DFT results

| Formula | Symmetry | System | Method | Remark | Result |
|---|---|---|---|---|---|
| amorphous In-Ga-Zn-O (In:Ga:Zn = 10:1:1) | - | O atom (bonded to 3 In and 1 Ga; 3.62 Å from the defect) at an O vacancy with one H 3.3 Å away (charge -1; as H on metal; the missing O was bonded to 2 Ga and 1 Zn; the metals nearest to the vacant site are Ga at 1.6 Å, In at 2.0 Å, Ga at 2.2 Å, Zn at 3.3 Å and In at 3.7 Å) | DFT (r2SCAN) | such values missed their lab check; a learned potential made the glass; it may ionize in a larger cell; metals trap two of the electrons, and in HSE06 such forms are almost never as stable as charge +1; includes a lasting rearrangement of the glass | ¹⁷O quadrupole coupling constant (C_Q) 1.94 MHz; electric-field-gradient (EFG) asymmetry η 0.55 |
| bilayer of MoSSe (S-Mo-Se from the bottom) on MoSSe (Se-Mo-S from the bottom) sliding from AbA BcB to AbA CaC stacking | - | in-plane lattice strained +4% along both axes, site letters run upward, cations lowercase and anions uppercase | rev-vdW-DF2 | not checked against measurements; sensitive to the choice of valence shells | interlayer binding energy Eb 22.31 meV/Å²; energy barrier for interlayer sliding 19.93 meV per unit cell; sliding barrier per area ΔE/A 2.042 meV/Å²; maximum lateral force per unit area during interlayer sliding 533 MPa |
| wurtzite GaN | P63mc | Be on Ga's site next to Mn on Ga's site, charge -1, spin 2, about Cs symmetry, nucleus: Ga with 4 N at 1.93 to 1.95 Å, 3.19 Å from the atom with the most spin, mean of 2 alike | hybrid DFT (HSE06) | - | e²qQ/h for ⁶⁹Ga -5.96 MHz; EFG asymmetry (Vxx − Vyy)/Vzz 0.41; Voronoi spin population of the atom 0.009 electrons; s-orbital spin population in the atom's PAW sphere 0.002 electrons; Np↑ − Np↓ in the atom's PAW sphere 0.003 electrons; atomic d spin population ρd (PAW sphere) 0.003 electrons |
| In-doped wurtzite GaN with In on 16.7% of cation sites | - | +1% biaxially strained (0001) film, disorder represented by a single Ga40In8N48 SQS, concerted polarization flip through the flat-layered hexagonal structure | DFT (LDA) | not checked against measurements | ferroelectric switching barrier 505.6 meV per formula unit; end-point energy difference of the switching path (final minus initial) at fixed dopant arrangement 0.1 meV per formula unit; Psp (half the switching charge along c) 127.3 μC cm⁻² |
| substitutional chlorine impurity (Cl_O) in amorphous In-Ga-Zn-O of composition In:Ga:Zn = 5:1:6 | - | - | DD-PBE0 | a learned potential made the glass; not checked against measurements; a lower hop is often missed; one hop doesn't show how mobile it is; the sites that gave a value needn't be typical | std. dev. over sites of the minimum single-hop Cl migration energy, charge state +1 0.80 eV |
| alpha-Al2O3 | R-3c | C on O's site next to Cl on O's site, in its lowest form at each charge | DFT (r2SCAN) | not checked against measurements | trace of the relaxation volume tensor for q = +1, EF at the VBM 16.5 Å^3; relaxation volume of the defect with charge +1, electron chemical potential at the CBM 24.4 Å^3; dE_f/dε_∥ ((001) biaxial strain, tension positive, charge state +1, EF = E_VBM) -378 meV/%; rate of change of the formation energy with uniaxial-stress tensile strain along [100], q = +1, Fermi energy at the valence band edge, lowest value over orientations -150 meV/%; strain coefficient of the formation energy (tension positive) for uniaxial loading along [100] with free lateral relaxation, most positive over orientations, charge +1, Fermi level at EV -108 meV/% |
| bare Ir(111) | - | surface Ir atom (bonded to 9 Ir, and to C of the adsorbate; 0.1 Å above the adsorbate-free surface's top heavy atom) beside the adsorbed product of the step AlMe2(OiPr) → AlMe(OiPr)* + Me*, coverage 0.98 per nm² | r²SCAN ΔSCF on r²SCAN+rVV10 geometries | its lab check passed, but had no case like this; the product may have lower forms | Ir 4f7/2 core-level binding energy (CLBE, Fermi-level reference, aligned to one measured peak) 60.50 eV; Ir 4f7/2 binding energy shift relative to the substrate peak -0.31 eV; initial-state component of the Ir 4f7/2 binding energy shift with respect to the substrate line -0.42 eV; screening component of the substrate-referenced iridium 4f7/2 binding-energy shift 0.11 eV |
| clean wz-ZnO(10-10) surface | - | N atom (in C4H13N2Si; bonded to 2 C and Si, and to Zn of the surface) of the adsorbed product of the step SiH(NMe2)3 → SiH(NMe2)2* + NMe2*, 0.75 nm⁻² coverage | r²SCAN+rVV10 | the product may have lower forms | nitrogen–carbon bond length 1.48 Å; nitrogen–silicon bond length 1.81 Å; N–Zn bond length to the surface 2.07 Å; height h above the top non-H atom of the adsorbate-free slab 2.0 Å |